With DFT-r2SCAN, we obtain for InMoSbO$_6$ [P4$_2$nm] a vibrational Helmholtz energy A$_{vib}$ at 50 K of 69 meV atom⁻¹, a vibrational Helmholtz energy A$_{vib}$ at 100 K of 68 meV atom⁻¹, a vibrational Helmholtz energy A$_{vib}$ at 200 K of 60 meV atom⁻¹, a vibrational Helmholtz energy A$_{vib}$ at 298 K of 45 meV atom⁻¹, a vibrational Helmholtz energy A$_{vib}$ at 600 K of -37 meV atom⁻¹ and a vibrational Helmholtz energy A$_{vib}$ at 1000 K of -200 meV atom⁻¹. Calculations on La$_3$CoAlS$_7$ [P6$_3$] with DFT-r2SCAN yield a vibrational Helmholtz energy A$_{vib}$ at 50 K of 36 meV atom⁻¹, a vibrational Helmholtz energy A$_{vib}$ at 100 K of 33 meV atom⁻¹, a vibrational Helmholtz energy A$_{vib}$ at 200 K of 15 meV atom⁻¹, a vibrational Helmholtz energy A$_{vib}$ at 298 K of -12 meV atom⁻¹, a vibrational Helmholtz energy A$_{vib}$ at 600 K of -139 meV atom⁻¹ and a vibrational Helmholtz energy A$_{vib}$ at 1000 K of -366 meV atom⁻¹.